First-principles data

Crystal, Symmetry, System, Method, Remark, Surface energy [J/m²], measured
Ga3PAs2, C2221, "(110) surface, 15.9 Å film", HISS+SOC, doubtful: it includes the strain energy of another functional's geometry, 1.3, -
HfZrCS, R3m, "(11-20) face, d_slab = 10.1 Å", r2SCAN+rVV10, -, 2.7, -
HfPdAgAl, F-43m, "(110) face, d_slab = 11.4 Å", optB86b-vdW, doubtful: it includes the strain energy of another functional's geometry, 1.7, -
VNi2Zn, P4/mmm, "(110) face, d_slab = 7.2 Å", HISS, doubtful: it includes the strain energy of another functional's geometry, 2.2, -
TiTaMnIr, F-43m, "(110) face, d_slab = 4.3 Å", PBEsol, -, 2.4, -
La5NS4, R-3m, "(010) face, d_slab = 7.9 Å", PBEsol, -, 1.1, -
Ir4InSe8, F-43m, "(001) face, d_slab = 10.6 Å", HSE06, doubtful: it includes the strain energy of another functional's geometry, 0.4, -
monoclinic ruthenium tetraphosphide, -, "(010) face, d_slab = 9.3 Å", LDA, doubtful: it includes the strain energy of another functional's geometry, 2.2, -
TiVSi4, C2/m, "(001) face, d_slab = 14.2 Å", LDA, doubtful: it includes the strain energy of another functional's geometry, 1.7, -
Ti3Se4, C2/m, "(110) face, d_slab = 16.6 Å", HISS, doubtful: it includes the strain energy of another functional's geometry, 0.6, -
V4Pt5Au, P4/mmm, "(110) face, d_slab = 7.6 Å", PBEsol, -, 2.7, -
TiRuRhIn, F-43m, "(110) surface, 8.8 Å film", r2SCAN, -, 2.0, -
CoGa3, P42/mnm, "(100) face, d_slab = 6.2 Å", PET-OMat-S (machine-learned potential), -, 1.4, -
CaRuCuSi2, I-4m2, "(100) face, d_slab = 9.9 Å", r2SCAN+SOC, -, 1.5, -
PtAu, P63/mmc, "(10-10) face, d_slab = 12.1 Å", PBEsol, -, 1.3, -
B4PAsSb2, R3m, "(11-20) surface, 3.5 Å film", r2SCAN, -, 0.9, -
Ti3MoCu2, P4/mmm, "(110) face, d_slab = 4.4 Å", r2SCAN+SOC, -, 2.0, -
GdPd2In, Fm-3m, "(110) face, d_slab = 7.1 Å", r2SCAN, doubtful: it includes the strain energy of another functional's geometry, 1.0, -
NbSiC2, Pmn21, "(100) face, d_slab = 4.8 Å", PBEsol, -, 2.0, -
Ni2AgAl3, P4/mmm, "(110) surface, 10.2 Å film", r2SCAN+rVV10, -, 1.7, -
CsTiSeS2, P-1, "(110) surface, 3.4 Å film", PBEsol, -, 0.6, -
Nb, Cccm, "(001) surface, 14.4 Å film", r2SCAN, -, 2.0, "Nb (Im-3m): mean surface energy 2.1 J/m² (high temperature, near melting point)"
ZnIn8, I4/mmm, "(100) face, d_slab = 9.9 Å", r2SCAN, doubtful: it includes the strain energy of another functional's geometry, 0.4, -
PdAu3Sn6, P3m1, "(11-20) face, d_slab = 4.5 Å", PET-OMat-S (machine-learned potential), -, 0.5, -
Hf6Zn7, R-3m, "(10-11) face, d_slab = 4.4 Å", vdW-DF2, doubtful: it includes the strain energy of another functional's geometry, 1.6, -
LaIrGe, P213, "(001) face, d_slab = 6.5 Å", HSEsol+SOC, doubtful: it includes the strain energy of another functional's geometry, 1.5, -
RbInPo, Cmcm, "(001) face, d_slab = 5.5 Å", r2SCAN, -, 0.3, -
rubidium silver bismuth chloride, I4/m, "(100) face, d_slab = 7.3 Å", PBEsol, -, 0.2, -
BaMg3, Fm-3m, "(110) face, d_slab = 5.5 Å", N12-SX, doubtful: it includes the strain energy of another functional's geometry, 0.5, -
PtNi8, I4/mmm, "(100) face, d_slab = 7.5 Å", r2SCAN, -, 2.3, -
L12 TiAl3, Pm-3m, "(111) surface, 4.6 Å film", EAM (force field), -, 1.0, -
Sc3Pd2Ni, P-3m1, "(10-10) face, d_slab = 7.9 Å", r2SCAN, -, 1.5, -